Task: estimate the vdW-DF-cx result for rhombohedral SbRuO3 in R3c, rhombohedral.
Answer: mean atomic volume 11.5 A^3/atom

Q: What does PBEsol give for orthorhombic TiMo5 in Cmmm, orthorhombic?
A: The min. optical phonon freq. at Γ (imag. as negative) is 192.3 cm^-1.

Task: estimate the HSE06 result for tetragonal Fe5Ni in P4/mmm, tetragonal (remark: not the ground state).
Answer: electronic DOS in a window of about ±0.2 eV centered on the Fermi energy 0.392 states/eV per atom, spin polarization near the Fermi level -40.42 % and maximum site-projected spin moment 3.229 μ_B

Task: estimate the MS2 result for trigonal ordered CaAuP0.5Sb0.5 in P3m1, trigonal (remark: doubtful: it includes the strain energy of another functional's geometry).
Answer: heat of formation -0.79 eV atom⁻¹